Simulation summary

Q: What does DD-PBE0 give for O interstitial in amorphous InGaZnO$_4$ (cooling rate 270 K/ps) (at a site where it rests at charge 0 as a peroxide ion, with O bonded to Zn at 2.00 Å, In at 2.09 Å, and O bonded to In at 2.12 Å, Zn at 2.27 Å, Zn at 2.32 Å) (remark: a learned potential made the glass; not checked against measurements, and a related check on crystals missed; a single hole may be bound too weakly; one site in one model; includes a lasting rearrangement of the glass)?
A: The effective correlation energy U is 0.42 eV.